Simulation summary

## YInN₂ (R-3m, #166)
r2SCAN meta-GGA results
formation energy per atom: -0.95 eV per atom

## Lu₇Ni₃ (P6₃mc, #186)
DFT (PBE) results
formation energy per atom: -0.28 eV per atom